Simulation summary

Mg3PCl3 (Pm-3m, cubic)
functional: GW (G₀W₀@PBE)
calculated energy band gap: 3.82 eV

rock-salt magnesium sulfide
functional: HSE06@PBE
calculated minimum direct energy gap: 4.956 eV